Calculated properties

When monoclinic K3Nd3P4S16 (C2/c) is calculated with r2SCAN+rVV10 shifted to the HSE06 gap (remark: 4f levels left out), the photon energy at which the direct absorption coefficient reaches 1 μm⁻¹ is 3.54 eV, the computed absorption onset energy minus bandgap is 0.11 eV, the photon energy at which the direct absorption coefficient reaches 10 μm⁻¹ is 4.26 eV, the direct absorption coefficient at 589 nm is 0.00 per μm and the ideal solar conversion efficiency of a 0.5 micron thick PV cell without phonon-assisted absorption is 1.1 %.
We ran r²SCAN on Mg13Ir (C2/m) and found that its spectral width of the hyperbolic regime is 0.00 eV and its average imaginary part of the interband relative permittivity (800–2500 nm) is 65.
When orthorhombic CaPdSi2 (calcium palladium silicide) (Cmcm) is calculated with r²SCAN (remark: metallic, and in good metals electrons carry most of the heat), the Pugh ratio (K/G) is 2.32, the vl is 5.76 km/s, the S-wave velocity VS is 3.02 km/s, the average speed of sound is 3.37 km/s, the θ_Debye is 379 K and the theoretical minimum κL is 0.94 W m⁻¹ K⁻¹.
When cubic intermetallic MoZn7 (Fm-3m) is calculated with r²SCAN, the elastic stiffness constant C11 is 157 GPa, the elastic stiffness constant C12 is 98.8 GPa and the elastic stiffness constant C44 is 75.6 GPa.
We ran r²SCAN on La6Ga2Bi (Immm) and found that its average QTAIM charge of La is 0.82 e, its average QTAIM charge of Ga is -1.56 e and its average QTAIM charge of Bi is -1.79 e.
We ran r²SCAN on orthorhombic intermetallic TiCuAu2 (Pmmn) and found that its titanium 3d density of states at the Fermi energy per eV per titanium atom is 1.55, its copper 3d density of states at the Fermi energy per eV per copper atom is 0.087 and its gold 5d density of states at the Fermi energy per eV per gold atom is 0.12.
When orthorhombic Sc3HfSi8 (scandium hafnium silicide) (Pmm2) is calculated with r²SCAN, the minimum Si–Si interatomic distance is 2.35 Å, the shortest Sc–Si distance is 2.71 Å and the shortest Hf–Si distance is 2.72 Å.
When tetragonal intermetallic SrPd2SnBi (P4/nmm) is calculated with r²SCAN, the main component Vzz of the EFG tensor at Sr is 0.42 ×10²¹ V/m², the EFG asymmetry parameter η at the Sr site is 0.00, the magnitude of CQ(Sr) is 3.08 MHz, the highest nuclear quadrupole resonance frequency of strontium is 0.513 MHz, the main component Vzz of the EFG tensor at Sn is -11.3 ×10²¹ V/m² and the EFG asymmetry parameter η at the Sn site is 0.00.
When CaAu6Ga3 (P1) is calculated with r²SCAN, the main component Vzz of the EFG tensor at Ca is -0.94 ×10²¹ V/m², the EFG asymmetry parameter η at the Ca site is 0.79, the magnitude of CQ(Ca) is 0.932 MHz and the highest nuclear quadrupole resonance frequency of calcium is 0.186 MHz.
When orthorhombic intermetallic Ag2Au7Ga2 (Immm) is calculated with r²SCAN, the formation energy is -0.1 eV per atom.
When monoclinic PbAc2Br8 (lead actinium bromide) (C2/m) is calculated with r2SCAN shifted to the HSE06 gap+SOC, the photon energy at which the direct absorption coefficient reaches 1 μm⁻¹ is 3.48 eV, the computed absorption onset energy minus bandgap is 0.04 eV, the photon energy at which the direct absorption coefficient reaches 10 μm⁻¹ is 3.93 eV, the direct absorption coefficient at 589 nm is 0.00 per μm and the ideal solar conversion efficiency of a 0.5 micron thick PV cell without phonon-assisted absorption is 1.3 %.
We ran r2SCAN+U on rhombohedral Na3MnCr3O8 (sodium manganese chromium oxide) (R-3m) and found that its hole effective mass in the ab plane is 4.7 m_0 and its hole effective mass along the c axis is 8.4 m_0.